First-principles data

formula	case	method	remark	thermochemical threshold E_th(0 K) [eV]
gas-phase dissociative ionization e⁻ + TiCl4(OMe2) → TiCl4⁺ + Me2O + 2 e⁻	-	r²SCAN-D4//ωB97X-D3(BJ)	not checked against measurements	11.50
dissociative attachment process e + POBr₃ → Br + POBr₂⁻ in the gas phase	-	r²SCAN-D4//ωB97X-D3(BJ)	not checked against measurements	-0.86
gas-phase DEA reaction CoCl(CO)₂ + e⁻ → Co(CO)₂ + Cl⁻	-	B2GP-PLYP-D3(BJ)//ωB97X-D3(BJ)	not checked against measurements; the double hybrid and the other functionals disagree; spin-contaminated	-0.54
dissociative electron attachment to gas-phase Ag(O₂CH) giving Ag⁻ + O₂CH	-	ωB97M-V//ωB97X-D3(BJ)	not checked against measurements	2.20
gas-phase dissociative electron attachment e⁻ + c-C4H2F6 → C4H2F5⁻ (SMILES F[C]1CC(F)(F)C1(F)F) + F	parent molecule: 1,1,2,2,3,3-hexafluorocyclobutane	r²SCAN-D4//ωB97X-D3(BJ)	not checked against measurements	3.29
dissociative attachment process e + HfCl₃Br → Cl + HfCl₂Br⁻ in the gas phase	-	r²SCAN-D4//ωB97X-D3(BJ)	not checked against measurements	4.13
gas-phase ion-pair formation e⁻ + Cu(acac) → Cu⁺ + acac⁻ + e⁻	acac: acetylacetonato	PBE0-D3(BJ)//ωB97X-D3(BJ)	not checked against measurements	8.54
the gas-phase ion-pair formation e⁻ + tBuCOOH → tBu⁺ + HOCO⁻ + e⁻	parent molecule: pivalic acid	B2GP-PLYP-D3(BJ)//ωB97X-D3(BJ)	not checked against measurements	9.07
the gas-phase dissociative ionization e⁻ + InH3(NH3) → InH3 + NH3⁺ + 2 e⁻	-	B2GP-PLYP-D3(BJ)//ωB97X-D3(BJ)	not checked against measurements	10.77
gas-phase DEA reaction CF₃CH₂ + e⁻ → CF₃CH + H⁻	parent molecule: 2,2,2-trifluoroethyl radical	r²SCAN-D4//ωB97X-D3(BJ)	not checked against measurements	3.99
e + CoCl(NH₂) → NH₂ + CoCl+ + 2e (dissociative ionization, gas phase)	-	r²SCAN-D4//ωB97X-D3(BJ)	not checked against measurements; an electronic state is unsure	12.10
gas-phase dissociative ionization e⁻ + SiHEt2 → SiHEt⁺ + C2H5 + 2 e⁻	-	r²SCAN-D4//ωB97X-D3(BJ)	not checked against measurements	10.40
gas-phase dissociative electron attachment e⁻ + GeMe3(NSi2H6) → GeMe3 + NSi2H6⁻	-	PBE0-D3(BJ)//ωB97X-D3(BJ)	not checked against measurements	1.19
gas-phase dissociative electron attachment e⁻ + AsCl2(NEtMe) → AsCl2 + NEtMe⁻	-	ωB97M-V//ωB97X-D3(BJ)	not checked against measurements	1.96
OAc⁻ formation from Rh(NH₂)(OAc)₂ by gas-phase DEA with loss of neutral Rh(NH₂)(OAc)	-	ωB97M-V//ωB97X-D3(BJ)	not checked against measurements	-0.09
dissociative electron ionisation of an isolated SeO₂Br molecule into SeO₂⁺, atomic bromine and 2 outgoing electrons	-	PBE0-D3(BJ)//ωB97X-D3(BJ)	not checked against measurements	11.96